{"formula": "SnMoS2Se2", "sg": "P-3m1", "xc": "LDA", "remark": "doubtful: it includes the strain energy of another functional's geometry", "ΔEf [eV atom⁻¹]": -0.43}
{"formula": "ZnPtO3", "sg": "Cmmm", "xc": "TPSS", "remark": "doubtful: it includes the strain energy of another functional's geometry", "ΔEf [eV atom⁻¹]": -0.80}
{"formula": "intermetallic Y4Ag2ZnGa", "sg": "R-3m", "xc": "PET-OMat-S (machine-learned potential)", "ΔEf [eV atom⁻¹]": -0.42}
{"formula": "HgPt5Pd2", "sg": "I4/mmm", "xc": "SOGGA11", "ΔEf [eV atom⁻¹]": -0.01}